Calculated properties

We ran DFT-HSE06 on N on O's site next to a vacancy of O in monoclinic HfO2 (P21/c) and found that its complex binding energy for Fermi level in the middle of the gap (positive = bound) is 0.95 eV, its complex binding energy for Fermi level at the conduction band minimum (positive = bound) is -0.17 eV and its complex binding energy for neutral defects (positive = bound) is 2.98 eV.